Computed values

- W in Im-3m: SevenNet-0 (machine-learned potential) bulk modulus B 300 GPa; vs experiment: bulk modulus 311 GPa (bcc)
- Mg3CdO4 in Pm-3m, -1.5% biaxial strain in the (111) plane: r2SCAN atomic volume 10.4 A^3/atom